Computed values

We ran DFT-r2SCAN on an extra iron atom in fluorosilicate glass (SiOF) with F content of 7% (charge 0, mean over cells' lowest sites) (remark: this method missed its lab check; the glass is a bond-switching model) and found that its distance from Fe to its nearest atom is 1.79 Å.